First-principles data

the asymmetric 83° grain boundary (1 0 -1)/(-3 3 -2) in C11b MoSi2; LAK + Landauer transport (remark: the same calculation in r2SCAN missed its lab check on pure metals' clean boundaries; sensitive to the cell, as the crystal has few channels); ASR (area-specific resistance) 44.7 fΩ m²; mean electron reflection probability for incidence from the (1 0 -1) grain 83.5 %; mean electron reflection probability for incidence from the (-3 3 -2) grain 82.6 %; ballistic Landauer conductance per unit area 0.01859 ×10¹⁵ S/m²
Σ3 asymmetric tilt grain boundary in face-centred cubic iridium that joins an (7 7 -11) plane to an (-5 -5 13) plane about the [1-10] tilt axis; PBEsol with spin–orbit coupling + Landauer transport (remark: the same calculation in r2SCAN missed its lab check); ASR (area-specific resistance) 0.663 fΩ m²; mean electron reflection probability for incidence from the (7 7 -11) grain 54.9 %; mean electron reflection probability for incidence from the (-5 -5 13) grain 56.4 %; ballistic Landauer conductance per unit area 0.8395 ×10¹⁵ S/m²